First-principles data

| compound | symmetry | case | theory | remark | result |
|---|---|---|---|---|---|
| Al3As2Sb | P63mc | - | DFT (PBEsol) | - | elastic tensor component C13 32.59 GPa; elastic tensor component C33 133.3 GPa; elastic tensor component C44 27.13 GPa; ν_VRH 0.276; Vickers hardness predicted by an empirical model 5.105 GPa; longitudinal sound velocity v_l (polycrystalline) 5.274 km/s |
| CSi3 | P3m1, trigonal | - | HSE12s | - | calculated E_g 0.00 eV |
| Al4Ir2Rh | R-3m, rhombohedral | - | DFT (PBEsol) | - | calculated E_g 0.00 eV |
| SrCa5O6 | C2/m | -1% biaxial strain in the (001) plane | GW (G0W0 from PBEsol) | - | calculated minimum direct band gap 5.988 eV |
| GaLi3 | Fm-3m, cubic | (110) in-plane biaxial strain of -3.6%, no out-of-plane cell relaxation | HSEsol | - | wavenumber of the lowest-lying optical phonon at the Brillouin zone centre (negative if imaginary) 223.3 cm⁻¹ |
| TaTi5 | P-62m, hexagonal | - | DFT (PBEsol) | - | V/N 16.9 Å^3/atom |
| Bi2OS2 | Ibam | +4.5% shear strain between [100] and [001] | r2SCAN meta-GGA | - | average nearest-neighbor distance ⟨d_NN⟩ 2.435 Å; shortest Bi–X distance (X in the first shell) 2.292 Å; longest center-to-vertex distance in the Bi coordination polyhedron 2.394 Å |
| Hg2Mg2Se3Te | P-4m2 | -0.8% biaxial strain in the (100) plane | DFT (PBEsol) | - | strain-induced change in total energy 0.797 meV/atom; direction-averaged in-plane stress σ_ip (positive for tension) -0.536 GPa |
| Ga2InAl2As5 | Cm, monoclinic | (010) plane strained biaxially by -1.2% | DFT (PBEsol) | without LO-TO splitting | maximum zone-center phonon frequency (no LO-TO splitting) 362 cm⁻¹ |
| AlGa4InSb6 | P3m1, trigonal | - | TASK | - | direction-averaged hole mass m_h (harmonic mean) 0.130 mₑ |
| MoW3S3Se5 | P3m1, trigonal | under 3 GPa | rVV10 | - | V/N 19.3 Å^3/atom |
| Ag2CaSe2 | P-3m1, trigonal | - | DFT (PBEsol) | - | compression modulus 61 GPa |
| CuAgCa2As2 | P-6m2, hexagonal | - | HSE06 hybrid DFT | - | wavenumber of the lowest-lying optical phonon at the Brillouin zone centre (negative if imaginary) 28.60 cm⁻¹ |
| ZnCo2Fe | Fm-3m, cubic | - | PET-OMat-S (machine-learned potential) | - | E_form -0.06 eV per atom |
| InYS2 | R-3m, rhombohedral | - | DFT (PBEsol) | - | ε(0) 33.7 |
| YGe2TaO8 | I-4m2, tetragonal | - | r2SCAN meta-GGA | - | V/N 11.9 Å^3/atom |
| MoHfS3Te | P3m1, trigonal | - | HISS | - | calculated E_g 0.00 eV |
| AuGa5 | P-62m | - | HSE06 hybrid DFT | doubtful: it relaxed to a cell whose proportions differ from the given one's by over 8% | E_form 0.03 eV per atom |
| B2 InPd | - | (111) plane strained biaxially by +2% | r2SCAN meta-GGA | - | electronic density of states near the Fermi level (within about 0.2 eV) 0.325 states/eV per atom; mean carrier speed at the Fermi energy 10.83 10⁵ m/s; strain-induced change in total energy 7.867 meV/atom; direction-averaged in-plane stress σ_ip (positive for tension) 3.989 GPa |
| Sc2SiGeO7 | Cm, monoclinic | (001) plane strained biaxially by -1.5% | HSE06 hybrid DFT | - | calculated minimum direct band gap 6.702 eV |
| ZrSSe | Pnma, orthorhombic | - | PET-OMAD-S (machine-learned potential) | - | compression modulus 78 GPa |
| Pb3MgSnTe5 | R3m | - | PET-OMAD-S (machine-learned potential) | without LO-TO splitting | maximum zone-center phonon frequency (no LO-TO splitting) 202 cm⁻¹ |
| Sc2PBi | P63/mmc, hexagonal | (11-20) plane strained biaxially by +1% | HISS | - | electronic density of states near the Fermi level (within about 0.2 eV) 0.196 states/eV per atom; strain-induced change in total energy 2.291 meV/atom; direction-averaged in-plane stress σ_ip (positive for tension) 1.599 GPa |
| Ga2CuPdHf | I-4m2, tetragonal | - | r2SCAN meta-GGA | - | V/N 15.9 Å^3/atom |